Simulation summary

According to DFT (PBE), BiGe2Sb2ScTe8 [R3m] (remark: doubtful: it includes the strain energy of another functional's geometry) has an energy relative to the composition-weighted average of GeBiSbTe4 and GeScSbTe4 in their R3m forms of 4.669 meV per atom.